## Ba2ScMn3O7 in Pmmm
PBE+U results
lattice constant a: 3.854 Å
lattice constant b: 4.027 Å
lattice constant c: 11.76 Å